Computed values

non-crystalline Ga2O3, Ga atom (bonded to 4 O; 3.77 Å from the defect) at an O vacancy (charge 0; the missing O was bonded to 3 Ga; nearest metals Ga at 1.5 Å, Ga at 1.6 Å, Ga at 2.2 Å, Ga at 3.4 Å and Ga at 3.5 Å)
functional: HSE06 on r2SCAN geometries
remark: such values missed their lab check; a learned potential made the glass
gallium-71 quadrupolar coupling C_Q: 16.5 MHz

low-density amorphous InGaZnO4 (5.53 g/cm³), Ga atom (neighbours O at 1.80, 1.82 and 1.95 Å; H at 1.59 Å; nearest metal Zn at 3.00 Å; 1.59 Å from the defect) at an O vacancy holding one H (charge -1; as H on metal; the missing O was bonded to 1 Ga and 2 Zn; nearest metals Ga at 1.8 Å, Zn at 2.1 Å, Zn at 2.6 Å, In at 2.9 Å and Ga at 3.1 Å)
functional: LAK on r2SCAN geometries
remark: such values missed their lab check; a learned potential made the glass; the structure isn't a minimum in HSE06; it may ionize in a larger cell; metals trap two of the electrons, and in HSE06 such forms are almost never as stable as charge +1; includes a lasting rearrangement of the glass
gallium-71 quadrupolar coupling C_Q: 17.6 MHz
EFG asymmetry parameter η: 0.28